Simulation summary

Co1 Fe2 Si1 in #139 | PBEsol | Poisson's ratio νH in the Hill approximation: 0.374 | longitudinal sound velocity vl (polycrystalline): 6.578 km s⁻¹ | shear sound speed (polycrystalline): 2.952 km s⁻¹ | θD^el: 452.9 K
Mg2Sc3Hf in P4/mmm | PBEsol (remark: doubtful) | Poisson's ratio νH in the Hill approximation: 0.246
Ir6 Mn1 W1 in #187 | r²SCAN (remark: not the ground state) | Poisson's ratio νH in the Hill approximation: 0.274 | longitudinal sound velocity vl (polycrystalline): 5.292 km s⁻¹ | shear sound speed (polycrystalline): 2.952 km s⁻¹ | θD^el: 403.8 K
Lu1 Mg1 Ni9 Y1 in #160 | PBEsol | Poisson's ratio νH in the Hill approximation: 0.304 | longitudinal sound velocity vl (polycrystalline): 5.407 km s⁻¹ | shear sound speed (polycrystalline): 2.868 km s⁻¹ | θD^el: 404.1 K
Ag1 Bi1 Sn1 in #216 | PBEsol | Poisson's ratio νH in the Hill approximation: 0.441
Mg1 Rh4 Sr1 in #216 | LDA | Poisson's ratio νH in the Hill approximation: 0.374
La1 N4 Sm3 in #221 | PBEsol | Poisson's ratio νH in the Hill approximation: 0.257 | longitudinal sound velocity vl (polycrystalline): 5.306 km s⁻¹ | shear sound speed (polycrystalline): 3.035 km s⁻¹ | θD^el: 397.6 K
Cr3Si-type trimolybdenum silicide | PBEsol | Poisson's ratio νH in the Hill approximation: 0.278 | longitudinal sound velocity vl (polycrystalline): 7.055 km s⁻¹ | shear sound speed (polycrystalline): 3.910 km s⁻¹ | θD^el: 533.5 K; vs observed: Debye temperature = 450 K
V6CrGa in Pm-3 | PBEsol | Poisson's ratio νH in the Hill approximation: 0.316 | longitudinal sound velocity vl (polycrystalline): 6.732 km s⁻¹ | shear sound speed (polycrystalline): 3.492 km s⁻¹ | θD^el: 497.3 K
Co1 Ni5 V2 in #139 | PBEsol | Poisson's ratio νH in the Hill approximation: 0.296 | longitudinal sound velocity vl (polycrystalline): 6.722 km s⁻¹ | shear sound speed (polycrystalline): 3.617 km s⁻¹ | θD^el: 544.8 K
NaAg3ZrSe4 in P-43m | r²SCAN | Poisson's ratio νH in the Hill approximation: 0.357 | longitudinal sound velocity vl (polycrystalline): 3.020 km s⁻¹ | shear sound speed (polycrystalline): 1.422 km s⁻¹ | θD^el: 157.0 K
Br6 Fr2 K1 Y1 in #225 | PBEsol | Poisson's ratio νH in the Hill approximation: 0.356